First-principles data

the gas-phase dissociative electron attachment e⁻ + Ta(NMe2)5 → Ta(NMe2)4⁻ + NMe2 was studied in PBE0-D3(BJ)//ωB97X-D3(BJ) (remark: not checked against measurements), where its thermochemical threshold energy at 0 K equals 3.21 eV.
the transfer of one H atom from adsorbed SiH$_2$N(C(CH$_3$)(NCH(CH$_3$)$_2$))(CH(CH$_3$)$_2$) to the Ni-terminated δ-Ni$_2$Si(100) surface (cell axes b < a < c) to leave adsorbed SiHN(C(CH$_3$)(NCH(CH$_3$)$_2$))(CH(CH$_3$)$_2$) was studied in rev-vdW-DF2, where its Si-H distance in the transition state (breaking bond) equals 1.82 Å, its magnitude of the transition state's imaginary frequency (rigid slab) equals 185 cm-1, its net Bader charge on the adsorbate in the transition state equals 0.26 e and its zero-point correction to the forward barrier equals -0.07 eV.
SiBr$_2$I$_2$ adsorbate on Mo$_3$Si(110), Si-terminated was studied in rev-vdW-DF2 (remark: this method missed its lab check), where its adsorption energy (negative if bound) equals -2.34 eV and its formation energy (against HBr(g), SiH4(g), HI(g) and H2(g)) equals -5.15 eV.
Rh(110) with one Rh atom 1.2 Å below the surface replaced by Ag was studied in RPBE on rescaled rev-vdW-DF2 geometries (remark: the same calculation in rev-vdW-DF2 missed its lab check on pure metals), where its substitution energy (Ag taken from solid Ag, Rh returned to solid Rh) equals 0.85 eV and its segregation energy (from the like site 5.2 Å deep, negative if this site is favored) equals -0.27 eV.
Within ωB97X-D3(BJ), gaseous MoOClBr⁻ (doublet, anion of: bromochlorooxomolybdenum) is found to have a Hirshfeld spin population on the Cl atom of 0.05 and a Hirshfeld spin population on the Br atom of 0.06.
gaseous AsCl2(NCO) (name: dichloro(isocyanato)arsine) was studied in binary-encounter-Bethe (BEB) theory on Hartree-Fock orbitals with an ωB97M-V threshold (remark: not checked against measurements), where its peak total electron-impact ionization cross section equals 12.8 Å² and its electron energy at the peak of the ionization cross section equals 78 eV.
Within PBEsol ΔSCF on r2SCAN+rVV10 geometries, a Ta atom (bonded to 4 N) of gaseous (tert-butylimido)tris(ethylmethylamido)tantalum (Ta(NtBu)(NEtMe)3) (isolated molecule) (remark: its lab check passed, but lacked some of these elements; less sure for a transition metal in a compound) is found to have a core-level Ta 4f7/2 binding-energy shift (relative to Ta bonded to 5 Cl in gaseous TaCl5) of -4.70 eV.
Se incorporated on the Si sublattice in zinc-blende Si$_{0.5}$Ge$_{0.5}$ (ordered alloy, lowest-energy configuration for each charge state) was studied in DD-r2SCAN (remark: not checked against measurements), where its transition level above valence band (+2/+1) equals 0.31 eV, its pressure coefficient of the transition level's height above the valence band (+2/+1) equals -1 meV/GPa and its pressure coefficient of the transition level's depth below the conduction band (+2/+1) equals -16 meV/GPa.
An O atom (bonded to 1 In, 1 Ga and 2 Zn; 2.79 Å from the defect) at an O vacancy holding one H (charge -1; as H on metal; the missing O was bonded to 1 In and 3 Zn; nearest metals Zn at 1.6 Å, Zn at 1.8 Å, In at 2.0 Å, Zn at 2.2 Å and Zn at 3.1 Å) in amorphous In-Ga-Zn oxide (In:Ga:Zn = 5:1:6) was studied in HSE06 on r2SCAN geometries (remark: such values missed their lab check; a learned potential made the glass; it may ionize in a larger cell; metals trap two of the electrons, and in HSE06 such forms are almost never as stable as charge +1), where its quadrupole coupling C_Q of ¹⁷O equals 2.35 MHz.
[Pd(H$_2$O)$_4$]²⁺(aq) + C$_6$H$_5$N$_3$(aq) ⇌ [Pd(C$_6$H$_5$N$_3$)(H$_2$O)$_3$]²⁺(aq) + H$_2$O (ligand, in any protonation state: benzotriazole) was studied in LC-ωPBE-D3(BJ)/SMD//B3LYP-D4 with no outer waters (remark: the same calculation in ωB97M-V/SMD missed its lab check; the method's mean absolute error on like measurements is 8.8 log units), where its log10 of the binding constant at 25 °C equals 10.1.
Within DD-RSH-CAM, Co incorporated on the Ti sublattice in tetragonal barium titanium oxide [P4mm, #99] (remark: the perfect host is probably unstable at 0 K) is found to have a distance from the Co atom to its nearest neighbour, O (charge -1) of 1.93 Å, a displacement of the Co atom from the lattice site (charge -1) of 0.02 Å, a distance from the Co atom to its nearest neighbour, O (charge -2) of 2.11 Å, a displacement of the Co atom from the lattice site (charge -2) of 0.09 Å, a distance from the Co atom to its nearest neighbour, O (charge -3) of 2.11 Å and a displacement of the Co atom from the lattice site (charge -3) of 0.06 Å.
A surface Al atom (bonded to 6 Ru and 2 Al, and to Nb of the adsorbate; 0.3 Å below the adsorbate-free surface's top heavy atom) beside intact adsorbed NbCl5 on clean RuAl(110) surface (areal coverage of 1.00 per square nanometer) was studied in RPBE ΔSCF on r2SCAN+rVV10 geometries (remark: its lab check passed, but had no case like this; at best metastable, as a reacted form is lower), where its core-level Al 2p3/2 binding-energy shift (relative to the substrate's own line) equals -0.24 eV.
An O atom (in C2H3O; bonded to C, and to Al of the surface; accepting an H bond from O) of reacted acetic acid (split into C2H3O (on Al and Ni) and OH (on Al and Ni)) on bare NiAl(110) (coverage 1.08 per nm²) was studied in r2SCAN ΔSCF on r2SCAN+rVV10 geometries (remark: its lab check passed, but had no case like this; other products may be lower), where its core-level O 1s binding energy (from the Fermi level, calibrated to one measured line) equals 531.42 eV.
an O vacancy holding one H in amorphous Ga-Zn oxide (Ga:Zn = 1:5) (site average) was studied in DFT (r2SCAN) (remark: a learned potential made the glass; not checked against measurements; leaves out levels buried in the valence band, so may be too shallow; some of its traps are shallow in r2SCAN, and may ionise in a larger cell), where its filled Kohn-Sham defect level relative to the conduction band minimum (charge -1) equals -0.28 eV.
Within LAK on r2SCAN geometries, an In atom (neighbours O at 2.10, 2.13, 2.19, 2.22, 2.26 and 2.27 Å; nearest metal Zn at 3.06 Å; 4.82 Å from the defect) at an O vacancy (charge +1; the missing O was bonded to 3 In and 1 Ga; nearest metals Ga at 1.8 Å, In at 2.3 Å, In at 2.5 Å, In at 2.7 Å and Ga at 3.3 Å) in low-density amorphous InGaZnO$_4$ (5.53 g/cm³) (remark: a learned potential made the glass; this form is never the stable one in HSE06) is found to have a net s spin on the atom (in its PAW sphere) of 0.003 electrons, a net p spin on the atom (in its PAW sphere) of 0.003 electrons and a net d spin on the atom (in its PAW sphere) of 0.001 electrons.
the reaction SiH2F* → SiHF* + H* on Si-terminated PtSi(011) (axes b < a < c) was studied in RPBE//rev-vdW-DF2, where its activation barrier from the adsorbed reactant equals 0.65 eV.
Within rev-vdW-DF2, a bilayer of α-In2Se3-type Ga2S3 (fourfold side down) sliding from AbBcA BcCaB to AbBcA CaAbC stacking (sites lettered from the bottom, anions in capitals) (remark: not checked against measurements) is found to have a lattice constant (fixed at the lone layer's) of 3.616 Å, a change in the electrostatic potential step (vacuum above minus below) of -23.5 mV and a switchable 2D polarization (half the magnitude of the change in the vertical dipole per area) of 0.104 pC/m.
Na on Hf's site in monoclinic HfO2 [P21/c] (charge -3, no free-carrier scattering, 1e20 defects/cm³, axes a < b < c) was studied in PBEsol (partly with r2SCAN force constants) + T-matrix and Boltzmann transport (remark: the same calculation in r2SCAN missed its lab check on dopants that give free carriers; the defect's scattering is probably a little low; the host's anharmonic force constants fit less well than usual), where its lattice thermal conductivity at 300 K (along a) equals 10.1 W/(m K), its lattice thermal conductivity at 300 K (along b) equals 11.7 W/(m K) and its lattice thermal conductivity at 300 K (perpendicular to a and b) equals 8.85 W/(m K).
Within DFT (r2SCAN), a regular Si-Si bond near the interface of SiO2 on Si(001) (0.2 Å into the amorphous SiO2 from interface 2) (remark: one site in one model; shallow levels aren't counted) is found to have a stable charge across the gap of Si of 0.00 e.
Within binary-encounter-Bethe (BEB) theory on Hartree-Fock orbitals with an ωB97M-V threshold, gaseous HfCp2F (name: bis(cyclopentadienyl)fluorohafnium) (remark: not checked against measurements; Hartree-Fock's electronic state may differ from DFT's) is found to have a total electron-impact ionization cross section at 50 eV of 24.8 Å², a total electron-impact ionization cross section at 70 eV of 26.3 Å², a total electron-impact ionization cross section at 100 eV of 25.7 Å², a total electron-impact ionization cross section at 200 eV of 20.6 Å², a total electron-impact ionization cross section at 500 eV of 12.2 Å² and a total electron-impact ionization cross section at 1000 eV of 7.42 Å².
Within r2SCAN-D4//ωB97X-D3(BJ), the gas-phase dissociation ZnCl(OPh) → Zn(OPh) + Cl (remark: not checked against measurements) is found to have a bond dissociation energy at 0 K of 4.40 eV.
the gas-phase dissociative ionization e⁻ + SiF(OEt) → SiF⁺ + OEt + 2 e⁻ was studied in PBE0-D3(BJ)//ωB97X-D3(BJ) (remark: not checked against measurements; a structure keeps a stray imaginary mode), where its thermochemical threshold energy at 0 K equals 12.23 eV.
The reaction [CH2O3S]H* + RuO4 → [CH2O3S]ORuO2(OH)* at a full inhibitor layer of methanesulfonic acid (bound by MeSO3H + NH2* → CH3SO3* + NH3; 3.4 per nm²), less one molecule per cell, on amorphous Si$_3$N$_4$ with 4.3 NH$_2$ and 4.3 NH per 100 Å² of surface (slab cell with a surface area of 1.16 nm²) was studied in HSE06-D3(BJ)//r2SCAN+rVV10 (remark: not checked against measurements; an unconfirmed saddle; its edge-sharing tetrahedra may be unusually reactive; one patch of a glass that a learned potential made; the slab has a lower form), where its transition-state energy (relative to the separated reactants) equals 0.57 eV and its activation barrier (from the adsorbed state) equals 1.24 eV.
defect-free O site near the all-amorphous interface of HfO$_2$ on InGa$_3$Zn$_2$O$_8$ (0.1 Å into the amorphous HfO2 from interface 2, total charge +1, reaction: O-H → H on another O, sought towards the channel's middle) was studied in r2SCAN + transition-state theory with a kT/h prefactor (remark: one path at one site in one model; not checked against measurements), where its log10 of the zero-point-corrected reverse rate per second (at 125 °C) equals 7.4 and its log10 of the zero-point-corrected reverse rate per second (at 400 °C) equals 9.9.
Within ωB97X-D3(BJ), the reactant complex of the gas-phase reaction HfCp2Cl2 + Si(OH)(NH2)3 → Hf(OSi(NH2)3)Cp2Cl + HCl (singlet; second reactant: a molecular model of a silanol on nitride; surface modeled: silicon nitride) is found to have a H-Cl distance (bond that the reaction forms) of 2.30 Å and a H-Cl Mayer bond order (bond that the reaction forms) of 0.09.
Mn incorporated on the Si sublattice in sinoite (disilicon dinitride oxide) was studied in r2SCAN with HSE06 band edges (remark: a further charge may be stable; this method missed its lab check), where its highest stable charge equals 1 e and its lowest stable charge equals -2 e.
Within r2SCAN ΔSCF on r2SCAN+rVV10 geometries, an O atom (bonded to Mo, and to Al of the surface) of intact adsorbed MoOCl4 on pristine (0001) facet of α-phase Al$_2$O$_3$ (areal coverage of 0.73 per square nanometer) (remark: its lab check passed, but had no case like this; partly dissociated, with a bond stretched by over 18%; a bond of the surface opens) is found to have an initial-state part of the O 1s shift (relative to the substrate's own line) of 3.47 eV.
A Mo atom (in Cl2MoO; bonded to O and 2 Cl, and to 2 O of the surface) of the adsorbed product of the step O-H* + O-MoOCl3* → (O)2MoOCl2* + HCl (earlier: MoOCl4 binds at O-H and loses Cl as HCl) on a-SiO$_2$ with OH coverage of 4.1 nm⁻² (areal coverage of 0.69 per square nanometer) was studied in HSE06 ΔSCF on r2SCAN+rVV10 geometries (remark: its lab check passed, but had no case like this; one small patch, and a learned potential made the glass; the surface is metastable, as it has a lower form; its calibration, in a metal, may not carry over; the product may have lower forms; less sure, as electrons probably drifted into a level that the hole pulls down; functionals disagree widely; less sure for a transition metal in a compound), where its core-level Mo 3d5/2 binding energy (from the vacuum level of the adsorbate-free surface, calibrated to one measured line) equals 240.26 eV.
N substituting for O at the 180° domain wall on (010) in ferroelectric orthorhombic (Pca2_1) HfO$_2$ (with the tetragonal pattern reversed and the polar layers in register, which is locally Pbca, at +1% biaxial strain across the polar axis, charge -1, defect at (0.25, 0.25, 0.25) of the non-polar parent's cell, 4-fold O site, one defect per 53 Å² of wall) was studied in LDA on r2SCAN+rVV10 geometries (remark: not checked against measurements; uncorrected for its images' field, which can attract the wall), where its binding energy to the wall (positive if they attract) equals 0.008 eV and its size of its energy difference between the two domains equals 0.000 eV.
Within ωB97M-V without VV10//ωB97X-D3(BJ), gaseous TaCl4(dmp) (name: tetrachloro(3-dimethylaminopropyl)tantalum) is found to have a dipole moment of 5.05 D.
lanthanum substituted for molybdenum in a stack of amorphous SiO$_2$ sandwiched between Mo(110) electrodes with 1.8 extra oxygen atoms per square nanometer (1.6 angstrom from the electrode's outer atomic plane at interface no. 1, bonding partners 6 Mo and 2 O, 8.9×10¹³ per square centimetre) was studied in DFT (PBEsol) (remark: one site in one model; the defect moves or rebonds away from this site; includes a wider rearrangement of the stack; only its sign was checked against measurements), where its shift of the electron barrier (positive if the effective work function rises) equals -0.55 eV.
Within RPBE, Ge on Ta's site in Ta [Im-3m] (remark: the same calculation in PBEsol missed its lab check) is found to have an isotropic principal value of the elastic dipole (positive if it expands the crystal) of -3.2 eV.